First-principles data

Compound & Symmetry & System & Theory & Remark & Electron affinity (EA) [eV] & experiment \\
\hline
monoclinic GeBiSbTe4 & C2/m, no. 12 & free-standing 2D crystal, N = 2 layers & HSE06 & - & 4.06 & - \\
(010)-oriented monoclinic ordered Ga0.75Al0.25As surface & Cm, no. 8 & film 8.2 angstroms in thickness & HSE06@PBE & - & 3.73 & - \\
GeTe & - & thin (100)-oriented layer, roughly 12 Å in thickness, outermost Ge sites occupied by Pb & LDA & - & 3.79 & - \\
(10-10)-oriented wurtzite AlAs surface & - & film 10.4 angstroms in thickness & PBE & - & 3.81 & AlAs (zincblende, F-43m): electron affinity = 3.5 eV (298 K) \\
(010)-oriented monoclinic Sc2TiSiO7 surface & Cm, no. 8 & film 4.3 angstroms in thickness & PBE & - & 2.07 & - \\
monoclinic IrBr3 & C2/m, no. 12 & free-standing 2D crystal, N = 2 layers & HSE06@PBE & - & 3.59 & - \\
monoclinic BaPbSn2F8 & C2/m, no. 12 & free-standing 2D crystal, layer number N = 1 & rev-vdW-DF2 & - & 1.95 & - \\
Al5P2As3 & R3m & (11-20) surface, 6.0 Å film & r²SCAN & - & 4.99 & - \\
SnGe & F-43m & (110) surface, 11.0 Å film, hydrogen-capped & PBE & - & 4.16 & - \\
(11-20)-oriented trigonal CdZn2Se3 surface & P3m1, no. 156 & film 8.1 angstroms in thickness & LDA & - & 4.23 & - \\
Ga3SbTe6 & - & free-standing 2D crystal & PBE & doubtful & 4.57 & - \\
(11-20)-oriented trigonal ordered CdS0.5Se0.5 surface & P3m1, no. 156 & film 6.3 angstroms in thickness & PBEsol & - & 4.07 & - \\
(010)-oriented monoclinic ordered Hf0.5Ti0.5S2 surface & Pc, no. 7 & film 11.9 angstroms in thickness & PBEsol & - & 5.36 & - \\
thortveitite-type In2Ge2O7 & C2/m & (110) surface, 15.9 Å film & BLYP & - & 5.80 & - \\
Al3P2As & Imm2 & (010) surface, 11.8 Å film & PBE & - & 4.40 & - \\
As2Se3 & C2/m & sheet, 1 layer & LDA & - & 4.67 & - \\
(11-20)-oriented trigonal Ga2NAs surface & P3m1, no. 156 & film 3.6 angstroms in thickness & PBE & - & 3.27 & - \\
(10-10)-oriented wurtzite CdTe surface & P63mc, no. 186 & film 8.1 angstroms in thickness & PW91 & - & 3.82 & CdTe (F-43m): electron affinity = 4.5 eV (300 K) \\
(10-10)-oriented wurtzite MgO surface & - & film 11.4 angstroms in thickness & HSE06 & - & 2.19 & MgO (Fm-3m): electron affinity = 1 eV \\
Si5C & I-4m2 & (100) surface, 7.1 Å film, hydrogen-capped & r²SCAN+rVV10 & - & 3.86 & - \\
monoclinic In4TeSe2S & Cm, no. 8 & free-standing 2D crystal, layer number N = 1 & HSE06@PBE & doubtful & 3.95 & - \\
(100)-oriented orthorhombic GeSc2Se2Te2 surface & Imm2, no. 44 & film 8.3 angstroms in thickness & LDA & - & 4.33 & - \\
(110)-oriented rock salt AgCl surface & - & film 21.2 angstroms in thickness & PBE & - & 4.52 & AgCl (Fm-3m): electron affinity = 3 eV \\
(11-20)-oriented hexagonal LaCuOS surface & P-6m2, no. 187 & film 8.0 angstroms in thickness & HSE06 & - & 1.41 & - \\
monoclinic Hf2SnS6 & C2/m, no. 12 & free-standing 2D crystal, layer number N = 1 & rSCAN & - & 5.52 & - \\
BeGeAs2 & R3m & (11-20) surface, 3.8 Å film & PBEsol & - & 4.47 & - \\
hexagonal BN & P-6m2, no. 187 & free-standing 2D crystal, layer number N = 1 & HSE06@PBE & - & 0.99 & BN (cubic, F-43m): electron affinity = -0.3 eV \\
(110)-oriented tetragonal CsRbFCl surface & P4mm, no. 99 & film 6.3 angstroms in thickness & r²SCAN & - & 0.69 & - \\
BaSeS & Cc & (010) surface, 9.6 Å film & PBEsol & - & 3.01 & - \\
(010)-oriented monoclinic ordered In0.4Ga0.6As surface & Cm, no. 8 & film 8.2 angstroms in thickness & HSE06 & - & 3.64 & - \\
(11-20)-oriented wurtzite ZnS surface & P63mc, no. 186 & film 5.7 angstroms in thickness & HSE06@PBE & - & 3.05 & ZnS (phase not stated): electron affinity = 3.82 eV (300 K) \\
hexagonal InTe & P63/mmc, no. 194 & free-standing 2D crystal, N = 3 layers & HSE06 & - & 3.97 & - \\